Within r2SCAN with HSE06 band edges, interstitial Ca in Ca11Al14O32 (C2) (in the growth that favours it most) (remark: further charges may be stable; Its formation energy is below zero at every Fermi level, so either the crystal takes up this defect in bulk, or a competing phase that would limit it isn't listed) is found to have an E_form at the VBM (q = +2) of -9.41 eV, an E_form at the VBM (q = +1) of -5.14 eV and an E_form at the VBM (q = 0) of -0.35 eV.